Simulation summary

Calculations on VAg3Te4 (P-43m, No. 215) with PBEsol (remark: doubtful) yield an electron effective mass of 2.78 electron masses.
Calculations on KNaSe (R-3m, No. 166) with SCAN0 yield a theoretical band gap of 3.24 eV.
Calculations on Ni5Ag3 (Cmmm) with MVS yield a density of states within about 0.2 eV of the Fermi level of 1.364 states/eV per atom, a spin polarisation near the Fermi level of -79.28 % and a largest spin moment on one atom of 0.724 μB.
Calculations on Zn3Al (R-3m, No. 166) (+3% biaxial strain in the (0001) plane, other dimensions held) with MS2 yield a density of states within about 0.2 eV of the Fermi level of 0.292 states/eV per atom and a mean Fermi velocity of 14.05 10⁵ m/s.
With PBEsol, we obtain for CoCsS2 (Immm, No. 71) (-2.4% uniaxial strain along [001]) a theoretical band gap of 0.00 eV.
With r2SCAN, we obtain for ordered Mg0.25Zn0.75Te (P3m1, No. 156) a lowest optical phonon at the zone centre (negative if imaginary) of 31.72 cm⁻¹.
Calculations on Co4Ni2AlIn5 (I4/mmm) with r2SCAN (remark: doubtful: the cells may be in different spin or electronic states, so their differences needn't come from the stated change) yield a formation energy of 0.04 eV per atom.
With r2SCAN, we obtain for TiAg2BeS4 (I-42m, No. 121) (-3% uniaxial strain along [100]) (remark: without LO-TO splitting) a highest zone-center phonon of 482 cm⁻¹.
With DSH, we obtain for AgBS2 (I-42d, No. 122) a theoretical band gap of 3.31 eV.
Calculations on PdNb3 (Pm-3n, No. 223) with LDA yield a density of states within about 0.4 eV of the Fermi level of 1.093 states/eV per atom, a shear modulus (Hill average) of 75.24 GPa, a Young's modulus (Hill average) of 202.0 GPa, an elastic constant C11 of 376.8 GPa, an elastic constant C12 of 132.0 GPa and an elastic constant C44 of 53.74 GPa.
Calculations on Lu2SiS (R-3m, No. 166) (on the lattice of Sc2SiS) with HSE06 yield a theoretical band gap of 0.00 eV.
With LDA, we obtain for MnTe2 (P-3m1) a lowest optical phonon at the zone centre (negative if imaginary) of 96.48 cm⁻¹.
With Tersoff (force field), we obtain for ordered Si0.5Ge0.5 (P3m1, No. 156) (+4.5% biaxial strain in the (0001) plane) an energy relative to the unstrained cell of 49.63 meV/atom and a mean in-plane stress, positive in tension of 7.713 GPa.
Calculations on ScHf2N (P63/mmc, No. 194) (+2.4% uniaxial strain along [11-20], other dimensions held) with r2SCAN yield a mean distance to the nearest neighbour of 2.499 Å, a shortest distance from Sc to its first shell of neighbours of 3.242 Å and a longest distance from Sc to its first shell of neighbours of 3.306 Å.
With TM, we obtain for NbAlCa2O6 (Fm-3m, No. 225) a formation energy of -3.09 eV per atom.
With HSE06, we obtain for PtPdGe4 (P4/mmm) (on the lattice of PtPdSn4) a lowest optical phonon at the zone centre (negative if imaginary) of 31.14 cm⁻¹.
Calculations on ordered Mg0.75Hg0.25Se (R-3m, No. 166) with revPBE0+SOC yield a theoretical smallest direct gap of 1.964 eV.
Calculations on Ag5Pt (P-62m, No. 189) with EAM (force field) (remark: without LO-TO splitting) yield a highest zone-center phonon of 182 cm⁻¹.
Calculations on IrAg7 (Fm-3m) with PBEsol yield a volume of 16.2 Å³ per atom.
Calculations on AlV (Cmcm, No. 63) with PBEsol yield a lowest optical phonon at the zone centre (negative if imaginary) of -78.31 cm⁻¹.
Calculations on Zn3Au2CuPd6 (Cmmm, No. 65) (at 10 GPa) with r2SCAN yield a volume of 13.9 Å³ per atom.
With r2SCAN, we obtain for Fe2GaV (Fm-3m) (-0.75% biaxial strain in the (001) plane) a volume of 11.2 Å³ per atom.
With PBEsol, we obtain for GeTa3C3Sn (Amm2) a volume of 16.6 Å³ per atom.
Calculations on CaMg3Zn (I4mm) with LAK (remark: doubtful: it includes the strain energy of another functional's geometry) yield a formation energy of -0.03 eV per atom.